First-principles data

r2SCAN predicts that Pd2MnSn intermetallic (Fm-3m) has a stiffness coefficient c11 of 156 GPa, a stiffness coefficient c12 of 134 GPa and a stiffness coefficient c44 of 72.5 GPa. r2SCAN gives orthorhombic dimolybdenum carbide a stiffness coefficient c44 of 148 GPa, a stiffness coefficient c55 of 172 GPa and a stiffness coefficient c66 of 187 GPa. r2SCAN gives SrAgIn2 intermetallic (Cmcm) a shear elastic modulus of 24.9 GPa, a tensile modulus of 63.7 GPa, a negative ratio of transverse to axial strain of 0.28, a density ρ of 6.78 g/cm^3, a bulk modulus under hydrostatic loading of 47.0 GPa and a universal anisotropic index of 0.60. r2SCAN shifted to the HSE06 gap with spin–orbit coupling predicts that RbTlCaBr4 (I4mm) has an ordinary refractive index at 589 nm of 1.83 and a refractive index for 589 nm light polarised parallel to the c-axis of 1.89. r2SCAN+rVV10 gives KCdZnCl5 (C2/c) an average volume per atom of 26.4 Å^3/atom. r2SCAN gives Tl2RuCl2F4 (P-1) an E_hull of 4 meV atom⁻¹, a cohesive energy Ec of 3.56 eV atom⁻¹, a density ρ of 5.46 g/cm^3 and a ΔEf with SOC of -1.672 eV atom⁻¹. r2SCAN predicts that Mg2CoIrGe2 (magnesium cobalt iridium germanide) (Ibam) has an average QTAIM atomic volume of Mg of 6.3 Å3, an average QTAIM atomic volume of Co of 13.9 Å3, an average QTAIM atomic volume of Ir of 22.2 Å3 and an average QTAIM atomic volume of Ge of 24.6 Å3. r2SCAN gives Ag6Au2Sb (Immm) an average volume per atom of 18.3 Å^3/atom. r2SCAN gives TaNiGe (tantalum nickel germanide) (P4/nmm) a real part ε1 of the complex permittivity for 633 nm light of 4.7 and an ε2 at 633 nm of 20. r2SCAN predicts that VFe3Co2 (C2/m) has a net magnetic moment μ of 1.75 μB per atom. r2SCAN gives CaAg6O8 (calcium silver oxide) (Fm-3m) a 4d-projected electron count per Ag site in the occupied bands of 9.3, an occupied Ag 4d band center relative to the Fermi level of -4.43 eV, a 2p-projected electron count per O site in the occupied bands of 5.0 and an occupied O 2p band center relative to the Fermi level of -3.71 eV. As measured, BaO (rock salt, Fm-3m) has a bulk modulus of 72 GPa (280 K, adiabatic, Hill average of single-crystal constants, ultrasonic pulse). r2SCAN gives barium oxide (P6_3/mmc) a band-gap shift per unit pressure of -21.8 meV/GPa, a computed change in band gap per unit volumetric strain of 1.63 eV, a computed slope of the minimum direct gap vs. ln(V/V0) of 1.27 eV and a bulk modulus under hydrostatic loading of 74.8 GPa. r2SCAN gives Ti3Nb3Au2 intermetallic (R32) a 3d-projected electron count per Ti site in the occupied bands of 2.9, an occupied Ti 3d band center relative to the Fermi level of -1.48 eV, a 4d-projected electron count per Nb site in the occupied bands of 4.4, an occupied Nb 4d band center relative to the Fermi level of -1.81 eV, a 5d-projected electron count per Au site in the occupied bands of 9.4 and an occupied Au 5d band center relative to the Fermi level of -5.64 eV. HSE06 gives Rb3KMg2Sn2 (Pm) a computed smallest valence-to-conduction band separation at the same k-point of 0.76 eV, a computed SOC-corrected band gap of 0.45 eV and a computed lowest direct bandgap including spin-orbit interaction of 0.75 eV. r2SCAN+rVV10 shifted to the HSE06 gap predicts that FrLaMnSe3 (francium lanthanum manganese selenide) (Cmcm) has a refractive index in the long-wavelength limit of 2.22, an optical dielectric constant of 4.95, a n at 589 nm of 2.35, a birefringence Δn at long wavelengths of 0.149, a birefringence at 589 nm of 0.205 and a constringence of 12. r2SCAN+rVV10 predicts that C10H14O3Se (P-1) has an average volume per atom of 8.8 Å^3/atom.